First-principles data

Crystal  Space group  System  Theory  Remark  Result
O8U3 (100) surface  Cmmm  t_film = 6.9 Å  r2SCAN  -  largest spin moment on one atom 0.853 μB
FeNiRh4S8  F-43m  -  MS2  doubtful: it includes the strain energy of another functional's geometry  formation energy -0.43 eV/atom
PPtY (11-20) surface  P-6m2  t_film = 12.2 Å  HSE06  -  theoretical band gap 0.00 eV
AgRbS3 (001) surface  C2/c  t_film = 14.0 Å  rMS-RPBEl  -  ionization potential 4.50 eV